When the reaction Ru(tmm)(CO)3 → Ru(tmm)(CO)2* + CO* (Ru(tmm)(CO)3 = tricarbonyl(trimethylenemethane)ruthenium) at a full inhibitor layer of benzotriazole (bound by benzotriazole → C6H5N3*; 1.9 per nm²), less one molecule per cell, on clean Ru(0001) surface (cell footprint 1.57 nm², gas pressure set to 10 Pa) is calculated with transition-state theory on r2SCAN+rVV10 (remark: not checked against measurements; the product can fall back, so it assumes a further step that takes 1 s; with estimated vibrations), the log10 of the net rate per site in s⁻¹, ignoring competing reactions (150 °C) is 2.6, the log10 of the net rate per site in s⁻¹, ignoring competing reactions (250 °C) is 2.1 and the log10 of the net rate per site in s⁻¹, ignoring competing reactions (350 °C) is 1.8.
When an adsorbed layer of phosphorus atoms on the mixed Mo–N termination of beta-Mo₂N(001) (supercell area of 1.08 nm²) is calculated with rev-vdW-DF2, the work function (18.5 per nm²) is 4.76 eV and the mean Bader charge per adsorbate (18.5 per nm²) is -0.19 e.
When interstitial S at the asymmetric 52.2° grain boundary (3 -4 0)/(2 -11 10) (Σ75) in fcc Cu (site ranked 21 of 62 from the most stable by a learned potential, 1.04 solute atoms per nm²) is calculated with r2SCAN + Landauer transport (remark: this method missed its lab check on pure metals' clean boundaries; the solute changed the boundary's structure), the specific resistance added to the clean boundary's is 0.112 fΩ m², the specific resistance is 0.308 fΩ m², the mean electron reflection probability is 26.4 % and the Landauer conductance per area is 0.8593 ×10¹⁵ S/m².
When the reaction Si-C + NH3 → Si-NH2 + H-C of one molecule with one Si-C bond in H-free amorphous silicon oxycarbide with 9 at.% C (Si₄₂C₁₀O₆₄ model) (one site selected for low TS energy, d(Si–C) = 1.94 Å, attacked Si with 3 O and 1 C neighbors, leaving C with 4 Si, ∠Si–C–Si = 106°, 110°, 114° from the attacked bond) is calculated with r2SCAN+rVV10 (remark: not checked against measurements; the glass is a bond-switching model), the energy of the molecule beside the bond before it reacts (relative to the free gas and the empty glass) is -0.75 eV.